Relaxed structures from a DFT study of these cases:
- cleavage on the (110) plane of CeO2 (Fm-3m); fluorite-type structure
- the (110) surface of CeO2 (Fm-3m); fluorite-type structure

They can include metastable forms, forms that only their symmetry keeps from distorting, and reference structures, such as a clean host or a free molecule. Many lattices were held, and may come from another functional. Learned potentials proposed many of the starting structures, and made any amorphous part.

A slab (8 Ce and 16 O atoms), relaxed in r2SCAN with the first 6 atoms held:
24
Lattice="3.8466 0 0 0 5.4399 0 0 0 26" pbc="T T F"
O 3.846 1.36 12.021
Ce 1.923 2.72 12.021
O 3.846 4.08 12.021
Ce 3.846 0 13.944
O 1.923 1.36 13.944
O 1.923 4.08 13.944
O 1.914 1.296 6.299
O 1.915 4.161 6.3
Ce 3.841 0.006 6.43
Ce 1.917 2.725 8.088
O 3.84 1.359 8.18
O 3.839 4.092 8.18
Ce 3.843 0.002 10.136
O 1.92 1.36 10.102
O 1.919 4.085 10.102
Ce 1.926 2.718 15.829
O 0.003 1.359 15.863
O 0.004 4.074 15.862
O 1.929 1.361 17.784
O 1.93 4.068 17.785
Ce 0.006 5.435 17.876
Ce 1.928 2.714 19.534
O 0.008 1.424 19.665
O 0.007 3.999 19.665

A slab (16 Ce and 32 O atoms), relaxed in r2SCAN with the first 12 atoms held:
48
Lattice="3.8466 0 0 0 10.8798 0 0 0 26" pbc="T T F"
O 0 1.36 12.02
Ce 1.923 2.72 12.02
O 0 4.08 12.02
O 0 6.8 12.02
Ce 1.923 8.16 12.02
O 0 9.52 12.02
Ce 0 0 13.943
O 1.923 1.36 13.943
O 1.923 4.08 13.943
Ce 0 5.44 13.943
O 1.923 6.8 13.943
O 1.923 9.52 13.943
O 1.923 1.288 6.294
O 1.923 4.152 6.294
O 1.923 6.728 6.294
O 1.923 9.592 6.294
Ce 0 0 6.426
Ce 0 5.44 6.426
Ce 1.923 2.72 8.085
Ce 1.923 8.16 8.085
O 0 1.352 8.176
O 0 4.087 8.176
O 0 6.792 8.176
O 0 9.527 8.176
Ce 0 0 10.132
O 1.923 1.358 10.097
O 1.923 4.082 10.097
Ce 0 5.44 10.132
O 1.923 6.798 10.097
O 1.923 9.522 10.097
Ce 1.923 2.72 15.831
Ce 1.923 8.16 15.831
O 0 1.362 15.866
O 0 4.078 15.866
O 0 6.802 15.866
O 0 9.518 15.866
O 1.923 1.367 17.788
O 1.923 4.072 17.788
O 1.923 6.807 17.788
O 1.923 9.512 17.788
Ce 0 0 17.878
Ce 0 5.44 17.878
Ce 1.923 2.72 19.537
Ce 1.923 8.16 19.537
O 0 1.432 19.669
O 0 4.008 19.669
O 0 6.872 19.669
O 0 9.448 19.669

A slab (16 Ce and 32 O atoms), relaxed in r2SCAN with the first 18 atoms held:
48
Lattice="3.8466 0 0 0 10.8798 0 0 0 27.9" pbc="T T F"
O 0 1.359 12.02
Ce 1.923 2.719 12.02
O 0 4.079 12.02
O 0 6.799 12.02
Ce 1.923 8.159 12.02
O 0 9.519 12.02
Ce 0 -0.001 13.944
O 1.923 1.359 13.944
O 1.923 4.079 13.944
Ce 0 5.439 13.944
O 1.923 6.799 13.944
O 1.923 9.519 13.944
O 0 1.359 15.867
Ce 1.923 2.719 15.867
O 0 4.079 15.867
O 0 6.799 15.867
Ce 1.923 8.159 15.867
O 0 9.519 15.867
O 1.923 4.097 6.34
O 1.923 6.781 6.34
Ce 0 5.439 6.475
O 0 1.494 8.168
Ce 1.923 2.727 8.21
O 0 4.135 8.231
O 0 6.743 8.231
Ce 1.923 8.151 8.21
O 0 9.384 8.168
Ce 0 -0.001 9.982
O 1.923 1.351 10.068
O 1.923 4.069 10.11
O 1.923 6.808 10.11
O 1.923 9.527 10.068
Ce 0 5.439 10.16
Ce 0 -0.001 17.727
O 1.923 1.368 17.777
O 1.923 4.087 17.819
O 1.923 6.791 17.819
O 1.923 9.509 17.777
Ce 0 5.439 17.905
O 0 1.303 19.656
Ce 1.923 2.711 19.677
O 0 3.944 19.719
O 0 6.934 19.719
Ce 1.923 8.167 19.677
O 0 9.574 19.656
Ce 0 -0.001 21.412
O 1.923 1.341 21.547
O 1.923 9.537 21.547
